First-principles data

At the r2SCAN level, tetragonal Mg1 Si2 Yb2(201) surface (P4/mbm) (terminated by Si over Yb) shows a work function of 3.61 eV.